DFT results

Crystal & Symmetry & Theory & Mean atomic volume [Å^3/atom] \\
\hline
LiCoSi$_2$O$_6$ & R3 & DFT (r2SCAN) & 7.9 \\